Simulation summary

Formula & Symmetry & System & Theory & Remark & Result \\
\hline
NH₂/NH-terminated β-Si₃N₄(0001) with 6.0 NH₂ nm⁻² and 6.0 NH nm⁻² & - & Cl atom (bonded to Si; Cl-Si 2.04 Å; one of 4 alike) of intact adsorbed Si2Cl6, surface concentration Γ = 0.67 nm⁻² & HSE06 ΔSCF on r2SCAN+rVV10 geometries & its lab check passed, but had no case like this & Cl 2p3/2 core-level binding energy (CLBE, from the surface's pre-adsorption vacuum level, aligned to one measured peak) 203.91 eV \\
magnesium aluminate spinel & Fd3̄m & Be substituting for Al (Be_Al) & DFT (r2SCAN) & - & closest beryllium–oxygen distance, charge state 0 1.64 angstrom; magnitude of the Be displacement from its lattice site for defect charge 0 0.34 angstrom \\
the reaction SiF3N(CH3)2* → N(CH3)2* + SiF3* on Si-terminated PtSi(011) (axes b < a < c) & - & - & harmonic transition-state theory on RPBE//rev-vdW-DF2 & the reactant is unbound in this method, so this means little & log10 of the forward rate coefficient in s⁻¹ at 200 °C 7.1; log10 of the forward rate coefficient in s⁻¹ at 300 °C 8.0; log10 of the forward rate coefficient in s⁻¹ at 400 °C 8.6 \\
NF3 adsorbed on a free monolayer of MoS2 & - & coverage 0.72 per nm², intact & r2SCAN+rVV10 & not checked against measurements & adsorption energy (negative if bound) -0.17 eV \\
wurtzite aluminum nitride & P6₃mc & Ge substituting for N (Ge_N), charge +1, spin 1, about Cs symmetry, nucleus: Ge with 4 Al at 2.28 to 2.42 Å, part of the defect and with the most spin & hybrid DFT (HSE06) & - & ⁷³Ge quadrupolar coupling constant 140 MHz; quadrupole asymmetry parameter 0.01; ∫(ρ↑ − ρ↓) dV over the atom's Voronoi cell 0.933 electrons; s-projected spin magnetization within the atom's PAW sphere 0.014 electrons; p-orbital spin population in the atom's PAW sphere 0.628 electrons; Nd↑ − Nd↓ in the atom's PAW sphere 0.003 electrons \\
amorphous oxide of In and Zn in the atomic ratio 2:1 & - & In atom (with a share of the trapped electrons; neighbours O at 2.14, 2.16, 2.20 and 2.42 Å; nearest metal In at 2.80 Å; 2.84 Å from the defect) at interstitial H (charge -1; as a hydroxyl; nearest metals In at 2.5 Å, In at 2.8 Å, In at 2.8 Å, In at 3.1 Å and In at 3.4 Å) & HSE06 on r2SCAN geometries & such values missed their lab check, which had only other elements; a learned potential made the glass; metals trap two of the electrons, and in HSE06 such forms are almost never as stable as charge +1; includes a lasting rearrangement of the glass & ¹¹⁵In quadrupole coupling C_Q (eQV_zz/h) -338 MHz; η (EFG) 0.07 \\
isolated system of one neutral chlorine atom and one neutral platinum atom & - & collision: head-on, energy: CM frame, electronic state: lowest found & scalar-relativistic Hartree-Fock & not checked against measurements; lacks spin-orbit coupling, which matters here & classical turning point at 1 eV 1.805 angstrom; classical turning point at 3 eV 1.712 angstrom; classical turning point at 10 eV 1.539 angstrom; classical turning point at 30 eV 1.325 angstrom; classical turning point at 100 eV 1.066 angstrom \\
CF₄ on fully dehydroxylated α-quartz SiO₂(0001), closed by siloxane bridges & - & non-dissociative adsorption, θ = 0.70 nm⁻² & ωB97M-V//r2SCAN+rVV10 & not checked against measurements & adsorption energy (negative if bound) -0.21 eV \\
adsorbed Al(CH₃)₂ on Mo(321) & - & - & r2SCAN+rVV10//rev-vdW-DF2 & the same calculation in rev-vdW-DF2 missed its lab check & ΔEf (vs. Al(s), CH₄(g), H₂(g)) -0.97 eV \\
single Au atom on freestanding 1H-phase WSe₂ monolayer with two Se vacancies on opposite faces at nearest sites & - & - & rev-vdW-DF2 on r2SCAN+rVV10 geometries & not checked against measurements & penetration barrier through the sheet from the landing site 2.34 eV \\
amorphous In-Ga-Zn oxide (In:Ga:Zn = 3:1:2) & - & O atom (bonded to 4 Zn; 2.60 Å from the defect) at an O vacancy holding one H (charge -1; as H on metal; the missing O was bonded to 2 In and 2 Zn; nearest metals In at 1.3 Å, In at 1.7 Å, In at 2.8 Å, Zn at 3.8 Å and Ga at 3.8 Å) & HSE06 on r2SCAN geometries & such values missed their lab check; a learned potential made the glass; metals trap two of the electrons, and in HSE06 such forms are almost never as stable as charge +1 & C_Q(¹⁷O) 1.14 MHz \\
ionizing electron–As(SiH₃)₃ collision yielding a rearranged As(SiH₃)₂ cation, neutral SiH₃ and 2 free electrons in the gas phase & - & - & r2SCAN-D4//ωB97X-D3(BJ) & not checked against measurements & thermochemical onset at 0 K 10.74 eV \\
HfO₂ (polar orthorhombic, No. 29) doped with Ga and Ta on 12.5% and 12.5% of the cation sites respectively & - & fully relaxed, single Hf₂₄Ga₄Ta₄O₆₄ SQS & DFT (LDA) & - & direction-averaged clamped-strain static permittivity 23.1; static k value along the long a-axis at fixed strain 19.6; ε22(0), electronic plus ionic, at fixed strain 25.8; static k value along the polar c axis at fixed strain 24.0 \\
zincite (zinc oxide) & - & Na–vacancy pair moving on the Zn sublattice, path: the lowest for long-range travel within one plane, charge -3 & hybrid DFT (HSE06) & the pair may not be bound; a rival form or path lies close; not checked against measurements & migration volume (positive if pressure raises the barrier) -4.7 Å³; strain derivative of the migration barrier for biaxial strain in the (001) plane (tensile positive) 72 meV/%; min. dE_m/dε over orientations (uniaxial stress ∥ [100], tensile ε > 0) -30 meV/%; (∂Em/∂ε)_max over orientations, uniaxial stress along [100], tension positive 83 meV/% \\
amorphous oxide of Ga and Zn in the atomic ratio 5:1 & - & Zn atom (neighbours O at 1.86, 1.94 and 1.95 Å; nearest metal Ga at 3.13 Å; 2.93 Å from the defect) at interstitial H (charge +1; as a hydroxyl; nearest metals Ga at 2.5 Å, Ga at 2.5 Å, Zn at 2.6 Å, Zn at 2.9 Å and Ga at 3.1 Å) & HSE06 ΔSCF on r2SCAN geometries & not checked against measurements; a learned potential made the glass; without the cell's charged background, about 0.2 eV higher per unit of positive charge & ΔBE(Zn 2p) relative to the Zn mean in the defect-free film 1.05 eV \\
bare Pt(111) & - & reaction C2H5O* → C2H4O + H* at a full inhibitor layer of ethanol (bound by EtOH → C2H5O* + ½ H2; 4.2 per nm²), 1.67 nm² cell & r2SCAN+rVV10 & this method missed its lab check on layers' densities and losses; other bonds change too & energy barrier 0.96 eV; heat of reaction at the DFT energy level (ΔE), to adsorbed products 0.82 eV; ΔE_rxn to the separated products 1.56 eV; ΔE_des (gaseous product) 0.74 eV \\
gas-phase reaction ZnCl(Me-amd) → ZnCl + Me-amd & - & Me-amd: N,N'-dimethylacetamidinato & a collision-limit estimate on CCSD(T)//PBE0-D3(BJ) & not checked against measurements; the program warned about an electronic state & log10 of an upper bound on the high-pressure rate constant in s⁻¹ at 200 °C -26.1; log10 of an upper bound on the high-pressure rate constant in s⁻¹ at 300 °C -18.3; log10 of an upper bound on the high-pressure rate constant in s⁻¹ at 400 °C -12.8 \\
isolated system of one neutral boron atom and one neutral aluminum atom & - & minimum-energy electronic state among those found & scalar-relativistic r2SCAN & - & gap from the lowest to the next electron configuration found with the atoms 0.25 Å apart 0.67 eV; gap from the lowest to the next electron configuration found with the atoms 0.3 Å apart 0.04 eV; gap from the lowest to the next electron configuration found with the atoms 0.35 Å apart 0.15 eV; gap from the lowest to the next electron configuration found with the atoms 0.4 Å apart 0.42 eV; gap from the lowest to the next electron configuration found with the atoms 0.45 Å apart 0.78 eV; gap from the lowest to the next electron configuration found with the atoms 0.6 Å apart 0.85 eV \\
substitutional nitrogen impurity (N_O) in amorphous In-Ga-Zn-O of composition In:Ga:Zn = 2:2:1 & - & on a threefold-coordinated O site with Ga (1.85, 1.86 Å) and In (2.25 Å) neighbors in the pristine host & HSE06 (relaxed in HSE06) & a learned potential made the glass; not checked against measurements, and a related check on crystals missed; one site in one model & E_CBM - E(+/0) 1.18 eV; E_CBM - E(0/−) 0.61 eV; E(+/−) - E_VBM 1.61 eV; E(+/0) - E_VBM 1.33 eV; E(0/−) - E_VBM 1.89 eV \\
gas-phase reaction TiCl(OMe)3 → TiCl(OMe)2 + OMe & - & - & a collision-limit estimate on PBE0-D3(BJ) & not checked against measurements & log10 of an upper bound on the high-pressure rate constant in s⁻¹ at 200 °C -21.4; log10 of an upper bound on the high-pressure rate constant in s⁻¹ at 300 °C -14.2; log10 of an upper bound on the high-pressure rate constant in s⁻¹ at 400 °C -9.1 \\
nickeline (nickel arsenide) & - & at the r2SCAN equilibrium geometry & LAK & the lattice has imaginary phonons at 295 K in one or more functionals & vF (Fermi-surface average) 7.92 ×10⁵ m/s \\
dissociative electron capture by gaseous WCl₃ to give WCl₂⁻ and atomic chlorine & - & - & PBE0-D3(BJ)//ωB97X-D3(BJ) & not checked against measurements; a ground state's spin is unsure & thermochemical onset at 0 K 2.66 eV \\
diamond cubic silicon & - & lattice vacancy (V_Si), charge +1, spin 1/2, about D2d symmetry, nucleus: Si with 4 Si at 2.35 to 2.41 Å, 3.95 Å from the atom with the most spin, mean of 4 alike & DD-PBE0 on HSE06 geometries & the ground state is unsure; may not be the lowest state of this charge; not fully relaxed; not the lowest state that a search found & ∫(ρ↑ − ρ↓) dV over the atom's Voronoi cell 0.005 electrons \\
substitutional Si on the Mo site in the Mo(110)/amorphous SiO₂/Mo(110) stack with 1.8 extra O atoms per nm² & - & outermost electrode layer at interface 1, site coordinated by 6 Mo + 2 O, 8.9×10¹³ cm⁻² & DFT (r2SCAN) & one site in one model; includes another atom's leaving its site & Si–Mo bond length, the shortest bond of the Si atom 2.59 angstrom; Bader charge on Si -0.53 e \\